{"compound": "α-cristobalite SiO2(101) with 4.9 single silanols per nm²", "system": "O atom (bonded to C and In; accepting 2 H bonds from O) of intact adsorbed InMe2(OiPr), coverage 0.61 per nm²", "method": "r2SCAN ΔSCF on r2SCAN+rVV10 geometries", "remark": "its lab check passed, but had no case like this; at best metastable, as a reacted form is lower", "core-level O 1s binding energy (from the vacuum level of the adsorbate-free surface, calibrated to one measured line) [eV]": 536.57, "core-level O 1s binding-energy shift (relative to the substrate's own line) [eV]": -1.40, "initial-state part of the O 1s shift (relative to the substrate's own line) [eV]": -0.66, "final-state (screening) part of the O 1s shift (relative to the substrate's own line) [eV]": -0.74}